Rh2Co8Pt (C2/m) | PBEsol+DMFT | largest lasting magnetic moment of any d shell in the paramagnetic regime: 0.975 μ_B | max. d-shell μ_inst: 1.704 μ_B | mass enhancement factor: 2.445